a model fitted to full electron-phonon transport (PBEsol, on bands fitted to HSE06's, with spin-orbit coupling) predicts that Cd2 Se4 Sn1 (#82) has a p-type PF_max (averaged over directions, model fitted to full electron-phonon matrix elements) of 6.8 μW/(cm K²).
a model fitted to full electron-phonon transport (PBEsol, on bands fitted to HSE06's) predicts that wurtzite-derived BeSiN₂ has a p-type PF_max (averaged over directions, model fitted to full electron-phonon matrix elements) of 41 μW/(cm K²).
a model fitted to full electron-phonon transport (PBEsol, on bands fitted to HSE06's, with spin-orbit coupling) gives MgGeP2 (I-42d) a p-type PF_max (averaged over directions, model fitted to full electron-phonon matrix elements) of 10 μW/(cm K²).
a model fitted to full electron-phonon transport (PBEsol, on bands fitted to HSE06's, with spin-orbit coupling) predicts that Al2 Mg2 Se3 Te2 (#164) has a p-type PF_max (averaged over directions, model fitted to full electron-phonon matrix elements) of 1.6 μW/(cm K²).
a model fitted to full electron-phonon transport (PBEsol, on bands fitted to HSE06's) predicts that beta-GaS (#194) has a p-type PF_max (averaged over directions, model fitted to full electron-phonon matrix elements) of 7.2 μW/(cm K²).
a model fitted to full electron-phonon transport (PBEsol, on bands fitted to HSE06's, with spin-orbit coupling) predicts that Na1 Sc1 Te2 (#166) (remark: not converged) has a p-type PF_max (averaged over directions, model fitted to full electron-phonon matrix elements) of 4.9 μW/(cm K²).
a model fitted to full electron-phonon transport (PBEsol, on bands fitted to HSE06's, with spin-orbit coupling) gives Ca3 Sn1 Te4 (#123) a p-type PF_max (averaged over directions, model fitted to full electron-phonon matrix elements) of 13 μW/(cm K²) and an n-type PF_max (averaged over directions, model fitted to full electron-phonon matrix elements) of 6.8 μW/(cm K²).
a model fitted to full electron-phonon transport (PBEsol, on bands fitted to HSE06's, with spin-orbit coupling) predicts that O2 Se1 Y2 (#164) has a p-type PF_max (averaged over directions, model fitted to full electron-phonon matrix elements) of 3.4 μW/(cm K²).